{"formula": "dissociative ionization of gaseous Cr(CO)4(PF3) to Cr(CO)4⁺ + PF3 + 2e⁻ by electron impact", "xc": "ωB97M-V//ωB97X-D3(BJ)", "remark": "not checked against measurements; far from the other functionals; a ground state's spin is unsure", "thermochemical threshold at 0 K [eV]": 7.75}
{"formula": "single In vacancy near where Al2O3 meets the As-terminated (001) face of In0.5Ga0.5As", "case": "8.4 Å toward the In0.5Ga0.5As interior from interface 2, at the lower, As-terminated (001) face of In0.5Ga0.5As against Al2O3, 4 As neighbour shell", "xc": "TASK", "remark": "one site in one model; the defect moves or rebonds away from this site; not converged with the cell's size; the same calculation in HSE06 missed its lab check", "+1/-2 trap level above the In0.5Ga0.5As valence band edge [eV]": 0.22}
{"formula": "amorphous In-Ga-Zn oxide (In:Ga:Zn = 1:3:6)", "case": "Zn atom (with a share of the trapped electrons; neighbours O at 2.01, 2.16 and 2.20 Å; nearest metal Zn at 2.39 Å; 2.74 Å from the defect) at interstitial H (charge -1; as a hydroxyl; nearest metals Zn at 2.3 Å, Zn at 2.5 Å, Ga at 2.6 Å, Ga at 2.6 Å and Zn at 2.7 Å)", "xc": "HSE06 ΔSCF on r2SCAN geometries", "remark": "not checked against measurements; a learned potential made the glass; it may ionize in a larger cell; metals trap two of the electrons, and in HSE06 such forms are almost never as stable as charge +1; without the cell's charged background, about 0.2 eV higher per unit of positive charge", "Zn 2p binding energy relative to the average for zinc in the defect-free film [eV]": -0.23}
{"formula": "a-In2O3", "case": "In atom (neighbours O at 2.02, 2.05, 2.06 and 2.10 Å; nearest metal In at 3.20 Å; 2.22 Å from the defect) at an O vacancy (charge +2; the missing O was bonded to 3 In; nearest metals In at 2.2 Å, In at 2.4 Å, In at 2.6 Å, In at 3.0 Å and In at 3.4 Å)", "xc": "r²SCAN", "remark": "not checked against measurements; a learned potential made the glass; without the cell's charged background, about 0.2 eV higher per unit of positive charge; with the core hole its sign may differ", "initial-state indium 1s core-electron binding energy minus its mean value in the film without defects [eV]": 0.60, "initial-state chemical shift of the In 1s XPS binding energy from the same atom's defect-free value [eV]": 0.57}
{"formula": "Si substituting for Al at the coincidence interface of Al3Sc(111) with Si-terminated 3C-SiC(111)", "case": "1 solute per 1.16 nm², 4:13 surface unit cell match, twist angle 13.9°, SiC strain 4.1% and 4.1%", "xc": "PBEsol", "remark": "not checked against measurements; an idealized interface, with no sites tried inside the SiC", "E_seg at the most stable segregation site, relative to a substitutional site in bulk Al3Sc (negative if bound) [eV]": -0.35}
{"formula": "zinc-blende gallium arsenide", "sg": "F-43m, #216", "case": "vacancy on the arsenic sublattice next to a selenium-on-arsenic substitution (V_As–Se_As), N↑ − N↓ equivalent to 1 μB at q = -1 and 0 μB at q = -2, higher-lying local minimum at q = -1", "xc": "DD-r2SCAN", "remark": "one charge is never the lowest (negative U); the same atoms are lower as another defect; it has rearranged away from the named sites; from an extrapolated curve; such barriers missed their lab check, and real ones can be far lower", "ΔEb for hole capture, q = -2 (classical, from potential energy curves along the configuration coordinate) [eV]": 0.93}
{"formula": "stepped silicon (001)-(2×1) surface, rebonded SB edge structure, all other surface sites capped by H", "case": "reaction Cl* + H* → HCl(g) (recombinative desorption) at the two atoms of the upper terrace's last dimer (Si-Cl and Ge-H), 4.73 nm² slab cell", "xc": "HSE06-D3(BJ)//r2SCAN+rVV10 with a ωB97M-V cluster correction", "remark": "not checked against measurements", "reaction energy ΔEr to the isolated products [eV]": 2.74, "energy change of reaction up to the adsorbed products [eV]": 2.51, "desorption energy of the gaseous product [eV]": 0.23}
{"formula": "reaction Ru(EtCp)(dmpd)* → Ru(CH3C(CH)CHC(CH2)CH3)(EtCp)* + H* on Ru(10-15) precovered with 5.9 NH per nm²", "case": "1.69 nm² cell, dmpd: 2,4-dimethylpentadienyl", "xc": "harmonic transition-state theory on rev-vdW-DF2", "remark": "this method missed its lab check on clean surfaces' barriers; the layer rearranges into a higher form than its reference, and a lower one may exist; the search may have missed a lower arrangement of the layer; may be too fast, as any rise to the separated fragments isn't counted", "log₁₀ of the forward rate constant kf (s⁻¹) at 200 °C": 12.1, "log₁₀ of the forward rate constant kf (s⁻¹) at 300 °C": 12.3, "log₁₀ of the forward rate constant kf (s⁻¹) at 400 °C": 12.5, "log₁₀ of the reaction probability per gas-surface collision at 300 °C, without blocking by the layer": 0.0}
{"formula": "aluminum arsenide", "sg": "F-43m, #216", "case": "Cu interstitial at the As core of the perfect 60° dislocation, Burgers vector 1/2⟨110⟩, line along ⟨110⟩, glide plane (111), core structure: glide set, with a 5/7 ring and a single period, one defect per 16.1 Å of line", "xc": "r²SCAN", "remark": "not checked against measurements", "charge transition level ε(+1/-1) in the bulk, relative to the VBM [eV]": 1.80}
{"formula": "a-In–Ga–Zn–O with cation ratio In:Ga:Zn = 2:1:3", "case": "O atom (bonded to 2 In and 2 Zn; 3.43 Å from the defect) at an O vacancy holding one H (charge +1; as H on metal; the missing O was bonded to 3 In; nearest metals In at 2.1 Å, In at 2.2 Å, In at 2.6 Å, Ga at 2.7 Å and Ga at 3.2 Å)", "xc": "HSE06 on r2SCAN geometries", "remark": "such values missed their lab check; a learned potential made the glass", "oxygen-17 quadrupolar coupling C_Q [MHz]": 1.95}
{"formula": "an Al vacancy near the interface of pseudomorphic Al0.5Ga0.5N on GaN(0001)", "case": "1.6 Å into the Al0.5Ga0.5N from interface 1, the Ga face, (0001), of GaN against Al0.5Ga0.5N, at a site bonded to 4 N", "xc": "TASK", "remark": "one site in one model; one charge is only metastable; the defect moves or rebonds away from this site; the same calculation in HSE06 missed its lab check", "+4/+3 trap level above the GaN valence band edge [eV]": -0.58}
{"formula": "Ta diffusion along the Σ5 (210)[001] symmetric tilt grain boundary in fcc Rh", "xc": "PBEsol", "remark": "the same calculation in r2SCAN missed its lab check", "energy barrier for migration along [001] of the pair formed by Ta on a Rh site and a Rh vacancy [eV]": 1.36, "energy barrier for migration along [1-20] of the pair formed by Ta on a Rh site and a Rh vacancy [eV]": 1.66, "Ta interstitial(cy) migration barrier along [001] [eV]": 1.40, "Ta interstitial(cy) migration barrier along [1-20] [eV]": 1.72}
{"formula": "ditantalum nitride", "sg": "P-31m, #162", "case": "vacancy-mediated bismuth diffusion, on the Ta sublattice, in a pair with one Ta vacancy", "xc": "optB86b-vdW on r2SCAN geometries", "remark": "not checked against measurements; the host rearranges differently round the pair and the lone vacancy", "solute–vacancy binding energy (positive = attractive) [eV]": 1.63}
{"formula": "monoclinic zirconia", "case": "germanium-on-zirconium substitution next to a chlorine-on-oxygen substitution (Ge_Zr–Cl_O), -1 charge state, on the oxygen site with 3 zirconium neighbors between 2.05 and 2.16 Å", "xc": "r²SCAN", "remark": "such values missed their lab check", "initial-state O 1s BE shift vs. pristine bulk (one atom, 3.3 Å from defect center) [eV]": -0.07, "O 1s binding energy shift from the defect-free crystal in the initial-state approximation, for one atom 3.6 Å from the defect centre (lower value of 2 site types at this distance) [eV]": -0.31, "initial-state ΔEB(O 1s) w.r.t. perfect crystal (one atom at r = 3.6 Å from defect center, higher-valued of 2 site types at this r) [eV]": -0.21, "O 1s ΔBE (initial state, defective minus perfect crystal, 2-atom average at 3.9 Å from the defect center) [eV]": -0.17, "initial-state O 1s BE shift vs. pristine bulk (one atom, 4.9 Å from defect center) [eV]": -0.27, "initial-state O 1s BE shift vs. pristine bulk (one atom, 5.0 Å from defect center) [eV]": -0.29}
{"formula": "a-In–Ga–Zn–O with cation ratio In:Ga:Zn = 1:1:4", "case": "O atom (bonded to 2 Ga and 1 Zn; 2.88 Å from the defect) at an O vacancy (charge 0; the missing O was bonded to 1 Ga and 2 Zn; nearest metals Ga at 1.5 Å, Zn at 1.7 Å, Zn at 2.2 Å, Zn at 3.1 Å and Zn at 3.2 Å)", "xc": "r²SCAN", "remark": "such values missed their lab check; a learned potential made the glass", "oxygen-17 quadrupolar coupling C_Q [MHz]": 4.69, "electric field gradient asymmetry parameter": 0.79}
{"formula": "product complex of the gas-phase silylation Ta((CH3)3CN)(N(CH3)2)3 + SiHCl3 → Ta((CH3)3CN)(N(CH3)2)2(SiCl3) + HN(CH3)2", "case": "spin multiplicity 1", "xc": "PW6B95-D3(BJ)//ωB97X-D3(BJ)", "remark": "not checked against measurements", "ΔH_298 with respect to the isolated reactants [kJ mol⁻¹]": -48.6}